formula	system	functional	remark	result
gaseous Ni(iPr-fmd)2	iPr-fmd: N,N'-diisopropylformamidinato	ωB97M(2)//PBE0-D3(BJ)	a ground state's spin is unsure	singlet → triplet spin-state energy ΔE 64.3 kJ mol⁻¹
gaseous RuO2(SiH3O)2	-	r²SCAN-D4//ωB97X-D3(BJ)	-	S–T gap (E_triplet − E_singlet) 19.8 kJ mol⁻¹
gaseous Ru(CH3O)Cl3	-	r²SCAN-D4//ωB97X-D3(BJ)	a ground state's spin is unsure	S–T gap (E_triplet − E_singlet) 8.6 kJ mol⁻¹; energy of the quintet relative to the singlet -6.6 kJ/mol
gaseous PtO(CH3)2	-	r²SCAN-D4//ωB97X-D3(BJ)	-	S–T gap (E_triplet − E_singlet) 12.8 kJ mol⁻¹
gaseous RhBr3	-	PBE0-D3(BJ)	a ground state's spin is unsure	singlet → triplet spin-state energy ΔE -6.4 kJ mol⁻¹; energy of the quintet relative to the singlet 13.6 kJ/mol
gaseous [MoMe5]2	-	ωB97M-V//PBE0-D3(BJ)	spin-contaminated; a ground state's spin is unsure	singlet → triplet spin-state energy ΔE 0.0 kJ mol⁻¹
gaseous HfMe2	-	ωB97M(2)//PBE0-D3(BJ)	-	singlet → triplet spin-state energy ΔE 42.3 kJ mol⁻¹
gaseous Ta(NMe2)3	-	ωB97M(2)//PBE0-D3(BJ)	-	singlet → triplet spin-state energy ΔE 35.6 kJ mol⁻¹
gaseous Mo(OtBu)4	-	r²SCAN-D4//PBE0-D3(BJ)	a ground state's spin is unsure	singlet → triplet spin-state energy ΔE -3.0 kJ mol⁻¹
gaseous Mo(N(CH3)2)3(OSiH3)	-	ωB97M-V//ωB97X-D3(BJ)	-	S–T gap (E_triplet − E_singlet) 27.2 kJ mol⁻¹
gaseous RuO(N(CH3)2)F3	-	PW6B95-D3(BJ)//ωB97X-D3(BJ)	-	S–T gap (E_triplet − E_singlet) 33.6 kJ mol⁻¹
gaseous RhH(SiH3)Cl3	-	r²SCAN-D4//ωB97X-D3(BJ)	a ground state's spin is unsure; a species has a lower, rearranged form	S–T gap (E_triplet − E_singlet) -2.6 kJ mol⁻¹
gaseous PdBr2	-	ωB97M-V//PBE0-D3(BJ)	a ground state's spin is unsure	singlet → triplet spin-state energy ΔE 15.7 kJ mol⁻¹
gaseous Ni(tfac)2	tfac: trifluoroacetylacetonato	PBE0-D3(BJ)	a ground state's spin is unsure	singlet → triplet spin-state energy ΔE -0.9 kJ mol⁻¹
gaseous ScF	-	ωB97M-V//PBE0-D3(BJ)	spin-contaminated; a ground state's spin is unsure	singlet → triplet spin-state energy ΔE 14.7 kJ mol⁻¹
gaseous CI2	-	PBE0-D3(BJ)	-	singlet → triplet spin-state energy ΔE 20.3 kJ mol⁻¹
gaseous Ru(CH2CHCH2)2	-	PW6B95-D3(BJ)//ωB97X-D3(BJ)	-	S–T gap (E_triplet − E_singlet) 14.0 kJ mol⁻¹
gaseous Ni(SiH2Cl)(tmeda)Cl	tmeda: tetramethylethylenediamine	ωB97M-V//ωB97X-D3(BJ)	-	S–T gap (E_triplet − E_singlet) 10.7 kJ mol⁻¹
gaseous RuOF4	-	PBE0-D3(BJ)//ωB97X-D3(BJ)	-	S–T gap (E_triplet − E_singlet) 22.1 kJ mol⁻¹
gaseous Mo(N(SiH3)2)(N(CH3)2)3	-	PBE0-D3(BJ)//ωB97X-D3(BJ)	-	S–T gap (E_triplet − E_singlet) 29.1 kJ mol⁻¹
gaseous Mo(N(CH3)2)3(CH3O)	-	ωB97M-V//ωB97X-D3(BJ)	-	S–T gap (E_triplet − E_singlet) 35.0 kJ mol⁻¹
gaseous LaBr	-	PBE0-D3(BJ)	a ground state's spin is unsure	singlet → triplet spin-state energy ΔE -1.9 kJ mol⁻¹
gaseous Co(iPr-amd)3	iPr-amd: N,N'-diisopropylacetamidinato	ωB97M-V//PBE0-D3(BJ)	-	singlet → triplet spin-state energy ΔE 64.5 kJ mol⁻¹
gaseous TaCl3	-	r²SCAN-D4//PBE0-D3(BJ)	a ground state's spin is unsure	singlet → triplet spin-state energy ΔE 2.1 kJ mol⁻¹
gaseous RhCl3	-	ωB97M-V//ωB97X-D3(BJ)	a ground state's spin is unsure	S–T gap (E_triplet − E_singlet) 8.6 kJ mol⁻¹; energy of the quintet relative to the singlet 30.4 kJ/mol
gaseous NiH(NH2)Cl2	-	PW6B95-D3(BJ)//ωB97X-V	spin-contaminated; a species has a lower, rearranged form	S–T gap (E_triplet − E_singlet) 16.0 kJ mol⁻¹
gaseous NiH(OH)Cl2	-	PW6B95-D3(BJ)//ωB97X-D3(BJ)	spin-contaminated; a species has a lower, rearranged form	S–T gap (E_triplet − E_singlet) -0.4 kJ mol⁻¹
gaseous Zr(NMe2)2	-	ωB97M(2)//PBE0-D3(BJ)	a ground state's spin is unsure	singlet → triplet spin-state energy ΔE 5.2 kJ mol⁻¹
gaseous Os(PF3)3	-	ωB97M-V//PBE0-D3(BJ)	a ground state's spin is unsure	singlet → triplet spin-state energy ΔE 14.2 kJ mol⁻¹
gaseous Rh(hfac)(CO)	hfac: hexafluoroacetylacetonate	PBE0-D3(BJ)//ωB97X-D3(BJ)	-	S–T gap (E_triplet − E_singlet) 24.9 kJ mol⁻¹
gaseous IrH(acac)(NH2)	acac: acetylacetonate	ωB97M-V//ωB97X-D3(BJ)	-	S–T gap (E_triplet − E_singlet) 30.0 kJ mol⁻¹
gaseous Ru(dmp)2	dmp: 3-dimethylaminopropyl	r²SCAN-D4//PBE0-D3(BJ)	-	singlet → triplet spin-state energy ΔE 43.8 kJ mol⁻¹